* Sc3Cu2Ag (space group P4/mmm): r²SCAN Sc-3d N(E_F) per eV per Sc atom 0.83, Cu-3d N(E_F) per eV per Cu atom 0.11, Ag-4d N(E_F) per eV per Ag atom 0.057
* Y3MgCo8 (space group R3m): r²SCAN Y-4d N(E_F) per eV per Y atom 0.43, Co-3d N(E_F) per eV per Co atom 1.00
* Ba4GdMn3O12 (space group R-3m): r²SCAN+U Ba-5d N(E_F) per eV per Ba atom 0.047, Gd-5d N(E_F) per eV per Gd atom 0.038, Gd-4f N(E_F) per eV per Gd atom 0.29, Mn-3d N(E_F) per eV per Mn atom 0.44, O-2p N(E_F) per eV per O atom 0.62
* Y2Ir4InSn3 (space group P-4m2): r²SCAN Y-4d N(E_F) per eV per Y atom 0.82, Ir-5d N(E_F) per eV per Ir atom 0.53, In-5s N(E_F) per eV per In atom 0.042, In-5p N(E_F) per eV per In atom 0.59, Sn-5s N(E_F) per eV per Sn atom 0.035, Sn-5p N(E_F) per eV per Sn atom 0.41